DFT results

Q: What does r2SCAN give for $\mathrm{Na_{Rb}}$ (9-fold site) in RbBr$_4$ (P1, no. 1) (site fraction 1/6)?
A: The unit-cell parameter a is 5.882 Å, the unit-cell parameter b is 7.643 Å, the c is 8.704 Å, the average nearest-neighbor distance at the 9-coordinate dopant site is 3.385 Å and the volume change per atom is -1.442 %.